First-principles data

| compound | case | theory | lower limit of the imaginary vibrational frequency at the transition state [1/cm] |
|---|---|---|---|
| α-cristobalite SiO2(101) with 4.9 F per nm² | etch step (*O)2SiF2 + HF(g) + H2O(g) → (*O)SiF3 + *OH + H2O(g) (HF breaking the Si-O back bond, with H2O as the proton's relay; once the site has reacted with 1 HF), 1.63 nm² cell | r²SCAN+rVV10 | 115 |